Calculated properties

gas-phase dissociative ionization e⁻ + TiCl3(SMe) → TiCl3 + SMe⁺ (rearranged) + 2 e⁻
functional: r2SCAN-D4//ωB97X-D3(BJ)
remark: not checked against measurements
thermochemical reaction threshold ΔE(0 K): 10.89 eV

gas-phase dissociative ionization e⁻ + nacnac → CH3NCCHC(CH3)NCH3⁺ + CH3 + 2 e⁻, parent molecule: the neutral radical of the N,N'-dimethyl-2,4-pentanediiminato ligand
functional: CCSD(T)//ωB97X-D3(BJ)
remark: not checked against measurements
thermochemical reaction threshold ΔE(0 K): 9.03 eV

gas-phase dissociative electron attachment e⁻ + BMe2(CH2SiMe3) → BMe(CH2SiMe3)⁻ + CH3
functional: ωB97M-V//ωB97X-D3(BJ)
remark: not checked against measurements
thermochemical reaction threshold ΔE(0 K): 4.34 eV

gas-phase ion-pair formation e⁻ + WF5(SMe) → WF5⁻ + SMe⁺ (rearranged) + e⁻
functional: B2GP-PLYP-D3(BJ)//ωB97X-D3(BJ)
remark: not checked against measurements
thermochemical reaction threshold ΔE(0 K): 8.12 eV

gas-phase ion-pair formation e⁻ + Sn(Me-amd)2 → Sn(Me-amd)⁺ + Me-amd⁻ + e⁻, Me-amd: N,N'-dimethylacetamidinato
functional: B2GP-PLYP-D3(BJ)//ωB97X-D3(BJ)
remark: not checked against measurements
thermochemical reaction threshold ΔE(0 K): 7.09 eV

gas-phase dissociative electron attachment e⁻ + PtCl2(PMe3) → PtCl(PMe3) + Cl⁻
functional: r2SCAN-D4//ωB97X-D3(BJ)
remark: not checked against measurements; includes a large, rough spin-orbit shift
thermochemical reaction threshold ΔE(0 K): 0.12 eV

the gas-phase dissociative ionization e⁻ + MoCl5(hmds) → MoCl5⁺ + hmds + 2 e⁻, hmds: bis(trimethylsilyl)amido
functional: ωB97M-V//ωB97X-D3(BJ)
remark: not checked against measurements
thermochemical reaction threshold ΔE(0 K): 10.80 eV

gas-phase dissociative electron attachment e⁻ + CoCp(CO)(thf) → CoCp(CO)⁻ + THF, thf: tetrahydrofuran
functional: PBE0-D3(BJ)//ωB97X-D3(BJ)
remark: not checked against measurements; a ground state's spin is unsure
thermochemical reaction threshold ΔE(0 K): -0.38 eV